## Si<sub>2</sub>P<sub>2</sub>S (010) surface (Cmc2<sub>1</sub>), 6.3 Å thick film
SevenNet-0 (machine-learned potential) results
surface energy: 0.2 J/m2

## Hf<sub>6</sub>Al<sub>2</sub>CN (110) surface (C2/m), 9.5 Å thick film
PBEsol results
surface energy: 2.5 J/m2

## fcc Ba (111) surface, 10.7 Å thick film
PET-OMat-S (machine-learned potential) results
surface energy: 0.2 J/m2

## FeCo<sub>3</sub> (001) surface (P2/m), 8.1 Å thick film
PBE results
remark: doubtful: it includes the strain energy of another functional's geometry
surface energy: 2.2 J/m2

## Pb<sub>5</sub>SeTe<sub>4</sub> (11-20) surface (R-3m), 6.8 Å thick film
MACE-MPA-0 (machine-learned potential) results
surface energy: 0.4 J/m2

## LaAlO<sub>3</sub> (100) surface (I4/mcm), 10.8 Å thick film
WC results
remark: doubtful: it includes the strain energy of another functional's geometry
surface energy: 1.6 J/m2

## AgInS<sub>2</sub> (11-20) surface (P3m1), 6.1 Å thick film
LDA results
remark: doubtful: it includes the strain energy of another functional's geometry
surface energy: 0.4 J/m2

## MnPd4Zn (P21/m), (010) surface, 6.2 Å film
MACE-MPA-0 (machine-learned potential) results
remark: not the ground state
surface energy: 1.4 J/m2

## CdIn<sub>4</sub>As<sub>4</sub>S (11-20) surface (R3m), 4.3 Å thick film
r2SCAN+D3(BJ) results
remark: doubtful: it includes the strain energy of another functional's geometry
surface energy: 0.5 J/m2

## Ni<sub>3</sub>Sn<sub>2</sub>Sb<sub>2</sub> (001) surface (C2/m), 5.1 Å thick film
LDA results
surface energy: 0.9 J/m2

## PbSiGe<sub>2</sub> (11-20) surface (P3m1), 4.2 Å thick film
PBE results
surface energy: 0.5 J/m2

## PdNi (001) surface (C2/m), 13.0 Å thick film
PBEsol results
surface energy: 2.1 J/m2

## LaB<sub>12</sub> (001) surface (Fm-3m), 3.8 Å thick film
r2SCAN results
remark: doubtful: it includes the strain energy of another functional's geometry
surface energy: 3.3 J/m2

## SnS2 (I-42d), (110) surface, 7.6 Å film
RPBE+D3 results
remark: doubtful: it includes the strain energy of another functional's geometry
surface energy: 0.7 J/m2

## CoCuSi<sub>2</sub> (010) surface (Pmn2<sub>1</sub>), 10.4 Å thick film
LDA results
remark: doubtful: it includes the strain energy of another functional's geometry
surface energy: 2.2 J/m2

## InAlCTe (11-20) surface (R3m), 7.7 Å thick film
PBEsol results
surface energy: 0.8 J/m2

## wurtzite GaSb (P63mc), (10-10) surface, 11.4 Å film
r2SCAN results
surface energy: 0.5 J/m2

## Mg<sub>2</sub>AsI (11-20) surface (R3m), 8.8 Å thick film
LDA results
remark: doubtful: it includes the strain energy of another functional's geometry
surface energy: 0.3 J/m2

## Cu<sub>4</sub>Al (10-11) surface (R-3m), 6.8 Å thick film
r2SCAN results
remark: doubtful: it includes the strain energy of another functional's geometry
surface energy: 1.4 J/m2

## bcc Cr (110) surface, 10.0 Å thick film
ADP (force field) results
surface energy: 2.2 J/m2
measured: Cr (bcc, Im-3m): mean surface energy 2.2 J/m²

## fcc Ir (Fm-3m), (110) surface, 4.1 Å film
PBEsol results
surface energy: 3.3 J/m2

## tetragonal SrSi<sub>2</sub> (110) surface, 10.9 Å thick film
r2SCAN results
surface energy: 0.7 J/m2

## CuZnSe<sub>2</sub> (11-20) surface (R3m), 3.9 Å thick film
PET-OMAD-S (machine-learned potential) results
surface energy: 0.4 J/m2

## chalcopyrite ZnGeAs<sub>2</sub> (110) surface (I-42d), 10.2 Å thick film
PET-OMat-S (machine-learned potential) results
surface energy: 0.6 J/m2

## YCd<sub>2</sub> (11-20) surface (P6/mmm), 7.4 Å thick film
PBE results
surface energy: 1.0 J/m2

## TaNbAsP (010) surface (Imm2), 5.1 Å thick film
PBE results
surface energy: 2.5 J/m2

## Fe<sub>4</sub>Ni<sub>3</sub> (110) surface (C2/m), 7.9 Å thick film
MACE-MPA-0 (machine-learned potential) results
surface energy: 2.3 J/m2

## MgGeN2 (P3m1), (11-20) surface, 8.0 Å film
SevenNet-l3i5+D3(BJ) (machine-learned potential) results
surface energy: 1.5 J/m2

## Ni3Sn-type Mg<sub>3</sub>Cd (0001) surface, 12.7 Å thick film
PBE results
surface energy: 0.6 J/m2

## Ga<sub>5</sub>P<sub>2</sub>As<sub>3</sub> (100) surface (Imm2), 3.9 Å thick film
MACE-MPA-0 (machine-learned potential) results
surface energy: 0.6 J/m2

## Ni (111) surface, 4.0 Å thick film
AM05 results
surface energy: 2.7 J/m2
measured: Ni (Fm-3m): mean surface energy 2.28 J/m² (solid-vapor surface)

## Hf<sub>2</sub>ZrMoPb<sub>2</sub> (001) surface (Immm), 15.1 Å thick film
PBE results
remark: doubtful: it includes the strain energy of another functional's geometry
surface energy: 0.5 J/m2